Computed values

Within r2SCAN+rVV10, the ligand transfer F* + Zn(CH3)2 → CH3* + ZnF(CH3), which hands CH3 to a top Si atom (originally bonded to 3 O and 1 F) on amorphous SiO2 with 4.1 F per nm² (1.45 nm² cell) (remark: one patch of a glass that a learned potential made; the surface is metastable, as it has a lower form) is found to have a new C–Si bond length in the product of 1.83 Å.